Simulation summary

## Ga4P3N (space group No. 215)
DFT-PBE results
density: 4.376 g/cm³
mean NN distance: 2.185 Å
a-axis length: 5.271 Å
N–neighbour distance averaged over the 4 closest atoms: 2.082 Å
P–neighbour distance averaged over the 4 closest atoms: 2.357 Å

## Nb6O3SiC2 (space group No. 5)
DFT-PBEsol results
density: 7.619 g/cm³
mean NN distance: 2.237 Å
a-axis length: 4.273 Å
b-axis length: 10.48 Å
c: 6.684 Å
conventional-cell β: 106.8 deg

## Sn3Ge3P5N3 (space group No. 174)
DFT-PBEsol results
density: 4.672 g/cm³
mean NN distance: 2.148 Å
a-axis length: 9.671 Å
c: 3.383 Å
N–neighbour distance averaged over the 3 closest atoms: 2.014 Å
P–neighbour distance averaged over the 3 closest atoms: 2.434 Å

## yttrium gallium nitride Y2GaN3 (space group No. 146)
DFT-PBEsol results
density: 5.274 g/cm³
mean NN distance: 2.079 Å
a-axis length: 6.421 Å
c: 15.32 Å
Ga–neighbour distance averaged over the 4 closest atoms: 2.064 Å

## Cs4HFI2 (space group No. 65)
DFT-PBE results
density: 3.808 g/cm³
mean NN distance: 3.236 Å
a-axis length: 12.48 Å
b-axis length: 13.02 Å
c: 4.323 Å
F–neighbour distance averaged over the 4 closest atoms: 2.946 Å

## Sb4Se3S3 (space group No. 12)
PBE+D3(BJ) results
density: 5.437 g/cm³
mean NN distance: 2.728 Å
a-axis length: 18.70 Å
b-axis length: 3.950 Å
c: 6.826 Å
conventional-cell β: 96.62 deg

## Cd2Sn2As3P (space group No. 5)
DFT-r2SCAN results
density: 5.394 g/cm³
mean NN distance: 2.578 Å
a-axis length: 13.35 Å
b-axis length: 6.104 Å
c: 6.074 Å
conventional-cell β: 116.8 deg

## Y6GaBCPb (space group No. 99)
DFT (LDA) results
density: 6.094 g/cm³
mean NN distance: 2.594 Å
a-axis length: 4.830 Å
c: 9.731 Å
B–neighbour distance averaged over the 6 closest atoms: 2.442 Å
C–neighbour distance averaged over the 6 closest atoms: 2.403 Å